Calculated properties

zinc-blende GaN (F-43m), +1.5% biaxial strain in the (001) plane by PBE+D3(BJ) -> mean clamped-ion dielectric constant 6.230, orientationally averaged refractive index in the long-wavelength limit 2.496; vs measured: unstrained GaN (zinc blende, F-43m): electronic permittivity 5.35 (single crystal, 300 K); unstrained GaN (zincblende, F-43m): refractive index 2.5 (at 413 nm)
orthorhombic Ga3Al3NAs5 (Pmm2, orthorhombic), (001) in-plane biaxial strain of +1.6% by GFN1-xTB (tight binding) -> volume per atom 21.0 Å³/atom